Calculated properties

1. vertical HfS$_{2}$/MoTeS heterostructure of monolayers: r2SCAN+rVV10 with HSE06 band edges (remark: this method failed a lab check: barrier for holes) valence band step from HfS$_{2}$ to MoTeS 0.628 eV
2. vertical WS$_{2}$/WSeS heterostructure of monolayers: r2SCAN+rVV10 with HSE06 band edges (remark: this method failed a lab check: barrier for holes) valence band step from WS$_{2}$ to WSeS -0.0542 eV
3. TeO2 on In2Se3-oct: r2SCAN+rVV10 with HSE06 band edges (remark: this method failed a lab check: barrier for holes) valence band step from TeO$_{2}$ to In$_{2}$Se$_{3}$-oct -0.287 eV
4. vertical PtSSe/Mo$_{0.5}$W$_{0.5}$Te$_{2}$ heterostructure of monolayers: r2SCAN+rVV10 with HSE06 band edges (remark: this method failed a lab check: barrier for holes) valence band step from PtSSe to Mo$_{0.5}$W$_{0.5}$Te$_{2}$ 1.06 eV